Computed values

crystal & system & method & remark & dissociation energy into 2 separate interstitial F atoms 6.3 Å into amorphous InGaZnO$_{4}$ (positive if bound), Fermi level at the valence band maximum of amorphous InGaZnO$_{4}$ [eV] & BE (positive if bound) vs. 2 separate interstitial F 6.3 Å into a-InGaZnO$_{4}$, E$_{F}$ at the a-InGaZnO$_{4}$ gap centre [eV] \\
\hline
near-interfacial V_O defect containing 2 added F atoms, a-Al$_{2}$O$_{3}$ on a-InGaZnO$_{4}$ & 2.5 Å into the a-InGaZnO$_{4}$ from interface 2 & r²SCAN & one site in one model; a nearby site is lower; a lower state of another sort isn't counted; a lower structure may be missing; not checked against measurements & 0.67 & 2.23 \\